Computed values

r²SCAN shifted to the HSE06 gap run on RbB3O5 (space group P212121) finished: refractive index in the long-wavelength limit = 1.54, high-frequency dielectric constant = 2.38, real part of the complex refractive index at 589 nm = 1.55, Δn (long-wavelength limit) = 0.040, refractive-index anisotropy at 589 nm = 0.041, constringence = 84